DFT results

ωB97M-V//ωB97X-D3(BJ) run on reactant complex of the gas-phase ligand exchange Zr(N(CH3)2)4 + Zn(C2H5)2 → Zr(N(CH3)2)3(C2H5) + Zn(N(CH3)2)(C2H5), singlet (remark: not checked against measurements) finished: enthalpy at 298 K relative to the separated reactants = -43.3 kJ/mol
PW6B95-D3(BJ)//ωB97X-D3(BJ) run on the product complex of the gas-phase protolysis Rh(CH2CHCHCH2)Cp + PH3 → Rh(CH2CHCHCH2)(PH2) + CpH, singlet (remark: not checked against measurements) finished: enthalpy at 298 K relative to the separated reactants = 35.4 kJ/mol
PW6B95-D3(BJ)//ωB97X-D3(BJ) run on the reactant complex of the gas-phase protolysis Al(CH3CH(CH3)O)(CH3)2 + CH3OH → Al(CH3CH(CH3)O)(CH3O)(CH3) + CH4, singlet (remark: not checked against measurements) finished: enthalpy at 298 K relative to the separated reactants = -80.5 kJ/mol
PW6B95-D3(BJ)//ωB97X-D3(BJ) run on reactant complex of the gas-phase abstraction Ru(cymene)(chd) + CH3 → Ru(cyclo[C(CH(CH3)2)CHCHC(CH2)CHCH])(chd) + CH4, doublet; chd: 1,3-cyclohexadiene, cymene: p-cymene (remark: not checked against measurements) finished: enthalpy at 298 K relative to the separated reactants = -5.0 kJ/mol
PW6B95-D3(BJ)//ωB97X-D3(BJ) run on the reactant complex of the gas-phase abstraction WH2Cp2 + F → WHCp2 + HF, doublet (remark: not checked against measurements; strong spin-orbit coupling is left out) finished: enthalpy at 298 K relative to the separated reactants = -245.6 kJ/mol
PW6B95-D3(BJ)//ωB97X-D3(BJ) run on product complex of the gas-phase protolysis Rh(Me-amd)(CO)2 + HBr → RhBr(CO)2 + HMe-amd, singlet; HMe-amd: N,N'-dimethylacetamidine, Me-amd: N,N'-dimethylacetamidinate (remark: not checked against measurements) finished: enthalpy at 298 K relative to the separated reactants = -151.6 kJ/mol
r2SCAN-D4//ωB97X-D3(BJ) run on product complex of the gas-phase protolysis Rh(EtCp)(cod) + HI → Rh(cod)I + EtCpH, singlet; EtCpH: 1-ethylcyclopentadiene, cod: 1,5-cyclooctadiene (remark: not checked against measurements) finished: enthalpy at 298 K relative to the separated reactants = -41.5 kJ/mol
r2SCAN-D4//ωB97X-D3(BJ) run on reactant complex of the gas-phase ligand exchange MoHCp(CO)3 + AlCl3 → MoCpCl(CO)3 + AlHCl2, singlet (remark: not checked against measurements) finished: enthalpy at 298 K relative to the separated reactants = -62.1 kJ/mol
r2SCAN-D4//ωB97X-D3(BJ) run on prereaction complex for the ligand exchange SnCl₂(g) + SiH₂I₂(g) → SnClI(g) + SiH₂ClI(g), singlet (remark: not checked against measurements) finished: enthalpy at 298 K relative to the separated reactants = -31.0 kJ/mol
ωB97M-V//ωB97X-D3(BJ) run on the reactant complex of the gas-phase ligand exchange VCl4 + Al(C2H5)3 → V(C2H5)Cl3 + Al(C2H5)2Cl, doublet (remark: not checked against measurements) finished: enthalpy at 298 K relative to the separated reactants = -28.8 kJ/mol
r2SCAN-D4//ωB97X-D3(BJ) run on exit-channel complex of the protolysis SiF₃OCH₃(g) + CH₃OH(g) → SiF₂(OCH₃)₂(g) + HF(g), singlet (remark: not checked against measurements) finished: enthalpy at 298 K relative to the separated reactants = 1.4 kJ/mol
PW6B95-D3(BJ)//ωB97X-D3(BJ) run on the product complex of the gas-phase ligand exchange RuOF4 + TiCl4 → RuOClF3 + TiCl3F, singlet (remark: not checked against measurements) finished: enthalpy at 298 K relative to the separated reactants = -82.0 kJ/mol
PBE0-D3(BJ)//ωB97X-D3(BJ) run on complex formed between SnCl₂ and SiCl₃ prior to the gas-phase abstraction yielding SnCl and SiCl₄, doublet (remark: not checked against measurements) finished: enthalpy at 298 K relative to the separated reactants = -79.0 kJ/mol
r2SCAN-D4//ωB97X-D3(BJ) run on gas-phase Mo(N(CH₃)₂)4·CH₃ complex preceding the abstraction that gives Mo(CH₃NCH₂)(N(CH₃)₂)3 and CH₄, doublet (remark: not checked against measurements) finished: enthalpy at 298 K relative to the separated reactants = -122.4 kJ/mol
PBE0-D3(BJ)//ωB97X-D3(BJ) run on gas-phase adduct of Al(CH₃O)₂Cl with CH₃OH preceding protonolysis to Al(CH₃O)₃ and HCl, singlet (remark: not checked against measurements) finished: enthalpy at 298 K relative to the separated reactants = -108.1 kJ/mol
PBE0-D3(BJ)//ωB97X-D3(BJ) run on an intermediate of the gas-phase ligand exchange Ti(CH3)Cl3 + Al(C2H5)3 → Ti(C2H5)Cl3 + Al(C2H5)2(CH3), singlet, with both the old and the new bonds (remark: not checked against measurements) finished: enthalpy at 298 K relative to the separated reactants = -44.2 kJ/mol
PW6B95-D3(BJ)//ωB97X-D3(BJ) run on ligand-transfer intermediate in the gas-phase reaction Ti(CH₃)₃I + Al(CH₃)₃ → Ti(CH₃)₄ + Al(CH₃)₂I, singlet, with both the old and the new bonds, off the path (remark: not checked against measurements) finished: enthalpy at 298 K relative to the separated reactants = -39.5 kJ/mol
ωB97M-V//ωB97X-D3(BJ) run on product complex for the gas-phase abstraction reaction NbF₅ + GeH₃ → NbF₄ + GeH₃F, doublet (remark: not checked against measurements) finished: enthalpy at 298 K relative to the separated reactants = -84.6 kJ/mol
r2SCAN-D4//ωB97X-D3(BJ) run on product complex of the gas-phase ligand exchange Mo(CH2CHCH2)Cp(CO)2 + SiH2Cl2 → MoHCp(CO)2 + SiHCl2CH2CHCH2, singlet (remark: not checked against measurements) finished: enthalpy at 298 K relative to the separated reactants = -31.4 kJ/mol
PW6B95-D3(BJ)//ωB97X-D3(BJ) run on reactant complex of the gas-phase reaction Hf(CH3O)(MeCp)2(CH3) + HOSiH2OSiH2OH → Hf(OSiH2OSiH2OH)(CH3O)(MeCp)(CH3) + MeCpH, singlet; path: direct proton transfer from the second OH; second reactant: a molecular model of a pair of neighbouring silanols; surface modeled: silica; MeCpH: 1-methylcyclopentadiene (remark: not checked against measurements) finished: enthalpy at 298 K relative to the separated reactants = -55.9 kJ/mol
r2SCAN-D4//ωB97X-D3(BJ) run on the product complex of the gas-phase protolysis Al(CH3CH(CH3)O)(CH3)2 + CH3C(O)OH → Al(CH3C(O)O)(CH3)2 + CH3CH(CH3)OH, singlet (remark: not checked against measurements) finished: enthalpy at 298 K relative to the separated reactants = -162.1 kJ/mol
PW6B95-D3(BJ)//ωB97X-D3(BJ) run on intermediate of the gas-phase reaction Ru(cyclo[CHCHCHCHN])(EtCp) + Si(CH3)(OSiH3)3 → Ru(cyclo[CHCHCHCHN])(CH3) + Si(OSiH3)3(cyclo[C(CH2CH3)CHCHCHCH]), singlet, whose only reacting bonds are the old Ru-C and the new Ru-C; second reactant: a molecular model of a methyl; surface modeled: a low-k organosilicate (remark: not checked against measurements) finished: enthalpy at 298 K relative to the separated reactants = 185.7 kJ/mol
r2SCAN-D4//ωB97X-D3(BJ) run on gas-phase adduct of TaBr₅ with CH₃CH₂OH preceding protonolysis to Ta(CH₃CH₂O)Br₄ and HBr, singlet (remark: not checked against measurements) finished: enthalpy at 298 K relative to the separated reactants = -83.5 kJ/mol
ωB97M-V//ωB97X-D3(BJ) run on product complex of the gas-phase protolysis Hf(N(CH3)2)3Cp + CH3OH → Hf(N(CH3)2)2(CH3O)Cp + HN(CH3)2, singlet (remark: not checked against measurements) finished: enthalpy at 298 K relative to the separated reactants = -112.4 kJ/mol